Q: What does ωB97M-V//r2SCAN+rVV10 give for trisilylamine adsorbed on Ge(100)-(2×1), with one OH and one H on each dimer, and every OH on the same side of the row (coverage 0.78 per nm², reacted: split into Si3NOH9 (with OH from the surface, unbound) and H (on Ge), 1 Si-H bond opened) (remark: not checked against measurements; other products may be lower)?
A: The energy of reactive adsorption from the gas phase, negative for exothermic adsorption is -1.76 eV.

Q: What does rev-vdW-DF2//r2SCAN+rVV10 give for NH2 adsorbed on hydroxylated rutile SnO2(110), with 4.7 terminal OH and 4.7 bridging OH per nm² (coverage 0.78 per nm², reacted: NOH3 (with OH from the surface, on Sn)) (remark: not checked against measurements; electrons probably enter the slab's conduction band, so it's sensitive to the cell and method; depends on the slab's thickness; other products may be lower)?
A: The energy of reactive adsorption from the gas phase, negative for exothermic adsorption is -1.23 eV.